First-principles data

When the reaction InCH3(g) + H* → InH(CH3)* (insertion in a surface bond) at a surface N atom on H-precovered InN(000-1) (H coverage of 3/4 monolayer, surface supercell of 1.30 nm²) is calculated with transition-state theory on r2SCAN+rVV10 (remark: not checked against measurements), the log10 of the rate in s⁻¹ per unoccupied site for gas-phase reactant at 1 Torr crossing the barrier at 400 °C is 1.5, the log10 of the rate in s⁻¹ per unoccupied site for gas-phase reactant at 1 Torr crossing the barrier at 550 °C is 1.7, the log10 of the rate in s⁻¹ per unoccupied site for gas-phase reactant at 1 Torr crossing the barrier at 700 °C is 1.9, the log10 of the rate constant in s⁻¹ from the adsorbed state at 400 °C is 1.9, the log10 of the rate constant in s⁻¹ from the adsorbed state at 550 °C is 4.0 and the log10 of the rate constant in s⁻¹ from the adsorbed state at 700 °C is 5.4.
When the reaction CH3(g) + H* → CH4(g) (abstraction by a radical) at a surface Ge atom on (2×1) phase of H-covered Ge(001) (surface supercell of 2.56 nm²) is calculated with transition-state theory on RPBE//r2SCAN+rVV10 (remark: r2SCAN+rVV10 missed its lab check on barriers), the log10 of the rate in s⁻¹ per unoccupied site for gas-phase reactant at 1 Torr crossing the barrier at 300 °C is 3.1, the log10 of the rate in s⁻¹ per unoccupied site for gas-phase reactant at 1 Torr crossing the barrier at 400 °C is 3.3 and the log10 of the rate in s⁻¹ per unoccupied site for gas-phase reactant at 1 Torr crossing the barrier at 500 °C is 3.4.
When the reaction O-Sn(tBu)(NMe2)2* + H2O → O-Sn(tBu)(NMe2)(OH)* + HNMe2 (co-reactant's ligand exchange; following O-H* + Sn(tBu)(NMe2)3 → O-Sn(tBu)(NMe2)2* + HNMe2; the grafted Sn is bonded to one O of the surface) on SiO2(101) (α-cristobalite, 4.9 single silanols/nm²) (simulation cell of area 1.63 nm²) is calculated with transition-state theory on RPBE//r2SCAN+rVV10 (remark: r2SCAN+rVV10 missed its lab check on barriers), the log10 of the gas-surface reaction rate per available site (s⁻¹) at a reactant partial pressure of 1 Torr and 100 °C is -0.1, the log10 of the gas-surface reaction rate per available site (s⁻¹) at a reactant partial pressure of 1 Torr and 200 °C is 0.2, the log10 of the gas-surface reaction rate per available site (s⁻¹) at a reactant partial pressure of 1 Torr and 300 °C is 0.5, the log10 of the gas-surface reaction rate per available site (s⁻¹) at a reactant partial pressure of 1 Torr and 400 °C is 0.7, the log10 of the rate constant (s⁻¹) for reaction from the adsorbed state at 100 °C is 7.1 and the log10 of the rate constant (s⁻¹) for reaction from the adsorbed state at 200 °C is 8.1.
We ran transition-state theory on RPBE//r2SCAN+rVV10 on the reaction NH3 → NH2* + H* (dissociative adsorption) on Pt(111) clean surface (surface supercell of 1.07 nm²) (remark: r2SCAN+rVV10 missed its lab check on barriers; its electronic state is in doubt) and found that its log10 of the rate in s⁻¹ per unoccupied site for gas-phase reactant at 1 Torr crossing the barrier at 300 °C is -3.8, its log10 of the rate in s⁻¹ per unoccupied site for gas-phase reactant at 1 Torr crossing the barrier at 400 °C is -2.8, its log10 of the rate constant in s⁻¹ from the adsorbed state at 100 °C is -3.4, its log10 of the rate constant in s⁻¹ from the adsorbed state at 200 °C is 0.0, its log10 of the rate constant in s⁻¹ from the adsorbed state at 300 °C is 2.2 and its log10 of the rate constant in s⁻¹ from the adsorbed state at 400 °C is 3.8.
We ran transition-state theory on r2SCAN+rVV10 on the etch step (*N)3Si(OH) + H2O(g) → (*N)2Si(OH)2 + *NH (H2O breaking the Si-N back bond) on amorphous Si3N4 surface terminated with 4.3 NH2 and 4.3 NH per nm² (Si site, starting coordination 1 O (1.65 Å) + 3 N (1.74, 1.75, 1.77 Å), rupture of the 1.77 Å bond, lateral cell area 1.16 nm²) (remark: this method missed its lab check on barriers; a lower path may exist; its edge-sharing tetrahedra may be unusually reactive; one patch of a glass that a learned potential made; one site of one small amorphous model; the surface is metastable, as it has a lower form) and found that its log10 of the forward rate per vacant site (s⁻¹) from the gas at a reactant partial pressure of 1 Torr and 25 °C is -25.5, its log10 of the forward rate per vacant site (s⁻¹) from the gas at a reactant partial pressure of 1 Torr and 250 °C is -14.0, its log10 of the forward rate per vacant site (s⁻¹) from the gas at a reactant partial pressure of 1 Torr and 600 °C is -7.7, its log10 of the rate constant in s⁻¹ for reaction from the adsorbed state at 25 °C is -24.9, its log10 of the rate constant in s⁻¹ for reaction from the adsorbed state at 250 °C is -9.2 and its log10 of the rate constant in s⁻¹ for reaction from the adsorbed state at 600 °C is -0.8.
When the etch step CH2F2(g) → CH2F (on 1 P) + F (on 1 Ga) (CH2F2 breaking its C-F bond) on unpassivated GaP(110) surface (cell area 1.25 nm²) is calculated with transition-state theory on HSE06-D3(BJ)//r2SCAN+rVV10 (remark: not checked against measurements), the base-10 logarithm of the forward rate per unoccupied site in s⁻¹, from the gas at 1 Torr, 25 °C is -10.4, the base-10 logarithm of the forward rate per unoccupied site in s⁻¹, from the gas at 1 Torr, 250 °C is -5.3, the base-10 logarithm of the forward rate per unoccupied site in s⁻¹, from the gas at 1 Torr, 600 °C is -2.3, the log10 of the rate constant (s⁻¹) from the adsorbed state at 25 °C is -4.9, the log10 of the rate constant (s⁻¹) from the adsorbed state at 250 °C is 2.2 and the log10 of the rate constant (s⁻¹) from the adsorbed state at 600 °C is 6.1.
When the reaction H2O(g) → OH* + H* (dissociative adsorption; OH goes to the In atom and H to the P atom) at two bonded surface atoms (bare In and bare P) on clean cation-polar (A) InP(111)-2×2 surface (surface supercell of 1.80 nm²) is calculated with transition-state theory on ωB97M-V//r2SCAN+rVV10 (remark: r2SCAN+rVV10 missed its lab check on barriers), the log10 of the rate in s⁻¹ per unoccupied site for gas-phase reactant at 1 Torr crossing the barrier at 400 °C is -2.5, the log10 of the rate in s⁻¹ per unoccupied site for gas-phase reactant at 1 Torr crossing the barrier at 550 °C is -1.5, the log10 of the rate in s⁻¹ per unoccupied site for gas-phase reactant at 1 Torr crossing the barrier at 700 °C is -0.8, the log10 of the rate constant in s⁻¹ from the adsorbed state at 400 °C is 3.5, the log10 of the rate constant in s⁻¹ from the adsorbed state at 550 °C is 5.1 and the log10 of the rate constant in s⁻¹ from the adsorbed state at 700 °C is 6.2.
We ran transition-state theory on r2SCAN+rVV10 on the etch step (*Si)2(*SiF)SiF + CF3(g) → (*Si)(*SiF)SiF(CF3) + *Si• (CF3• breaking the Si-Si back bond) on Si(100)-2×1 with the dangling bond of every dimer atom saturated by one F (in-plane cell area of 1.18 nm²) (remark: this method missed its lab check on barriers; a lower path may exist; for an etchant aimed at that atom, though a free one may go elsewhere; semilocal DFT tends to lower or remove radicals' barriers) and found that its log10 of the forward rate per vacant site (s⁻¹) from the gas at a reactant partial pressure of 1 Torr and 25 °C is -2.7, its log10 of the forward rate per vacant site (s⁻¹) from the gas at a reactant partial pressure of 1 Torr and 250 °C is -0.9, its log10 of the forward rate per vacant site (s⁻¹) from the gas at a reactant partial pressure of 1 Torr and 600 °C is 0.2, its log10 of the rate constant in s⁻¹ for reaction from the adsorbed state at 25 °C is 3.6, its log10 of the rate constant in s⁻¹ for reaction from the adsorbed state at 250 °C is 7.1 and its log10 of the rate constant in s⁻¹ for reaction from the adsorbed state at 600 °C is 8.9.
We ran transition-state theory on ωB97M-V//r2SCAN+rVV10 on the reaction H2S(g) → SH* + H* (dissociative adsorption; SH goes to the Ga atom and H to the As atom) at two bonded surface atoms (bare Ga and bare As) on clean GaAs(111)A-2×2 (1.66 nm² cell) (remark: r2SCAN+rVV10 missed its lab check on barriers) and found that its log10 of the rate in s⁻¹ per unoccupied site for gas-phase reactant at 1 Torr crossing the barrier at 400 °C is -1.6, its log10 of the rate in s⁻¹ per unoccupied site for gas-phase reactant at 1 Torr crossing the barrier at 550 °C is -0.8, its log10 of the rate in s⁻¹ per unoccupied site for gas-phase reactant at 1 Torr crossing the barrier at 700 °C is -0.3, its log10 of the rate constant in s⁻¹ from the adsorbed state at 400 °C is 5.4, its log10 of the rate constant in s⁻¹ from the adsorbed state at 550 °C is 6.5 and its log10 of the rate constant in s⁻¹ from the adsorbed state at 700 °C is 7.4.
When the etch step (*Ge)(*Si)(*SiF)GeF + HF(g) → (*Si)(*SiF)GeF2 + *GeH (HF breaking the Ge-Ge back bond) on Si0.5Ge0.5(100)-(2×1):F (one F per dimer atom) (at the reacting Ge, whose initial neighbours F, Si, Si and Ge sit at 1.75, 2.40, 2.47 and 2.43 Å, with cleavage of the 2.43 Å bond, lateral cell area 1.22 nm²) is calculated with transition-state theory on r2SCAN+rVV10 (remark: this method missed its lab check on barriers; one random arrangement of the alloy), the log10 of the forward rate per vacant site (s⁻¹) from the gas at a reactant partial pressure of 1 Torr and 25 °C is -15.5, the log10 of the forward rate per vacant site (s⁻¹) from the gas at a reactant partial pressure of 1 Torr and 250 °C is -7.6, the log10 of the forward rate per vacant site (s⁻¹) from the gas at a reactant partial pressure of 1 Torr and 600 °C is -3.3, the log10 of the rate constant in s⁻¹ for reaction from the adsorbed state at 25 °C is -14.6, the log10 of the rate constant in s⁻¹ for reaction from the adsorbed state at 250 °C is -3.0 and the log10 of the rate constant in s⁻¹ for reaction from the adsorbed state at 600 °C is 3.2.
We ran transition-state theory on rev-vdW-DF2//r2SCAN+rVV10 on the reaction NH3(g) + C2H5* → NH2* + C2H6(g) (exchange with a surface group; the molecule's H atom bonds to the surface group's C atom, and the rest of the molecule stays on the surface) at a surface Al atom on (10-10)-oriented AlN surface, otherwise free of adsorbates (an adjacent N capped with H, A_cell = 1.23 nm²) (remark: not checked against measurements) and found that its log10 of the gas-surface reaction rate per available site (s⁻¹) at a reactant partial pressure of 1 Torr and 1100 °C is 4.1, its log10 of the gas-surface reaction rate per available site (s⁻¹) at a reactant partial pressure of 1 Torr and 1350 °C is 4.0, its log10 of the gas-surface reaction rate per available site (s⁻¹) at a reactant partial pressure of 1 Torr and 1600 °C is 3.9, its log10 of the rate constant (s⁻¹) for reaction from the adsorbed state at 1100 °C is 8.0, its log10 of the rate constant (s⁻¹) for reaction from the adsorbed state at 1350 °C is 8.8 and its log10 of the rate constant (s⁻¹) for reaction from the adsorbed state at 1600 °C is 9.4.
We ran transition-state theory on RPBE//r2SCAN+rVV10 on the reaction O-SiMe2(NMe2)* + H2O → O-SiMe2(OH)* + HNMe2 (co-reactant's ligand exchange; following O-H* + SiMe2(NMe2)2 → O-SiMe2(NMe2)* + HNMe2; the grafted Si is bonded to one O of the surface) on amorphous InGaZnO4 with a surface OH density of 6.9 nm⁻² (simulation cell of area 1.16 nm²) (remark: r2SCAN+rVV10 missed its lab check on barriers; a higher saddle may lie on the way; one patch of a glass that a learned potential made) and found that its log10 of the gas-surface reaction rate per available site (s⁻¹) at a reactant partial pressure of 1 Torr and 100 °C is -11.2, its log10 of the gas-surface reaction rate per available site (s⁻¹) at a reactant partial pressure of 1 Torr and 200 °C is -8.6, its log10 of the gas-surface reaction rate per available site (s⁻¹) at a reactant partial pressure of 1 Torr and 300 °C is -6.8 and its log10 of the gas-surface reaction rate per available site (s⁻¹) at a reactant partial pressure of 1 Torr and 400 °C is -5.6.
We ran transition-state theory on rev-vdW-DF2//r2SCAN+rVV10 on the reaction H2Se(g) → SeH* + H* (dissociative adsorption; SeH goes to the Al atom and H to the As atom) at two bonded surface atoms (bare Al and bare As) on clean (110)-oriented AlAs surface (simulation cell of area 1.36 nm²) (remark: r2SCAN+rVV10 missed its lab check on barriers) and found that its log10 of the gas-surface reaction rate per available site (s⁻¹) at a reactant partial pressure of 1 Torr and 400 °C is 4.4, its log10 of the gas-surface reaction rate per available site (s⁻¹) at a reactant partial pressure of 1 Torr and 550 °C is 4.1, its log10 of the gas-surface reaction rate per available site (s⁻¹) at a reactant partial pressure of 1 Torr and 700 °C is 3.9, its log10 of the rate constant (s⁻¹) for reaction from the adsorbed state at 400 °C is 8.1, its log10 of the rate constant (s⁻¹) for reaction from the adsorbed state at 550 °C is 9.0 and its log10 of the rate constant (s⁻¹) for reaction from the adsorbed state at 700 °C is 9.7.